perovskite BaTiO3 with 1 Al for Ti and 1 interstitial H in 8 formula units, lowest arrangement found, stress-free, space group P1, pseudocubic axes a ≤ b ≤ c
functional: PBEsol on r²SCAN+rVV10 geometries
remark: not checked against measurements
⟨Z*aa⟩ of Al: 4.18 e
average Born effective charge of Al along the b axis: 4.24 e
Born effective charge along c averaged over all Al ions: 3.64 e
⟨Z*aa⟩ of O: -3.02 e
average Born effective charge of O along the b axis: -2.84 e
Born effective charge along c averaged over all O ions: -2.81 e